crystal & space group & theory & work function [eV] \\
\hline
InLa$_3$B(110) & Pm-3m, cubic & r2SCAN meta-GGA & 2.3 \\
NbScC$_2$(110) & P4/mmm, tetragonal & r2SCAN meta-GGA & 4.3 \\